crystal & symmetry & case & method & remark & substitution energy E$_{sub}$ [eV] \\
\hline
corundum-type In$_2$O$_3$ & - & Sr$_{In}$ defect, 1 in 16 & r2SCAN+D3(BJ)-ATM & - & 0.1 \\
Zn$_2$Hg$_3$Se$_5$ & Cm & Cd$_{Hg}$ defect (site 2 of 3), 1 in 9 & DFT-LDA & doubtful: it includes the strain energy of another functional's geometry & -0.7 \\
LaPd4Se2 & P42/mnm & Cl substituting for Se, 1 in 8 & hybrid DFT (HSE06) & - & 0.7 \\
Hg$_2$CdSTe$_2$ & Cm & Li$_{Cd}$ defect, 1 in 6 & hybrid DFT (HSE06) & doubtful: it includes the strain energy of another functional's geometry & 0.1 \\
alpha-V$_2$O$_5$ & Pmmn & Ta$_{V}$ defect, 1 in 8 & DFT (r2SCAN) & - & -1.5 \\
ZnPt$_4$Mg$_3$ & C2/m & In$_{Mg}$ defect (next to 8 Pt and 4 Zn), 1 in 12 & DFT-LDA & doubtful: it includes the strain energy of another functional's geometry & 1.0 \\
In$_2$Pd$_9$La & P4/mmm & Cd$_{In}$ defect, 1 in 4 & TM & doubtful: it includes the strain energy of another functional's geometry & 1.0 \\
CaRhSb2 & R3m & Bi substituting for Sb (site 2 of 2), 1 in 16 & DFT (PBEsol) & - & 0.4 \\